rev-vdW-DF2 predicts that the reaction MoO2(acac)2* + H* → MoO2(acac)* + Hacac* on Mo(110) precovered with 4.6 H per nm² (1.75 nm² cell, Hacac: acetylacetone (enol), acac: acetylacetonate) (remark: this method missed its lab check on clean surfaces' barriers; an adsorbed state may be short-lived; the barrier may be too high, as the path starts above the reactants' lowest state; the barrier may be too low, as DFT didn't follow the whole path; a lower path may have been missed; only an estimate, as no saddle converged) has a ΔE‡ from the separately adsorbed reactants of 2.12 eV.
optB88-vdW//rev-vdW-DF2 predicts that the elementary step CCH2CHCCCHCHC* + O* → CCHCHCCCHCHC* + OH* on Ir(100) (remark: the same calculation in rev-vdW-DF2 missed its lab check; a much lower path may exist) has a ΔE‡ from the separately adsorbed reactants of 1.26 eV.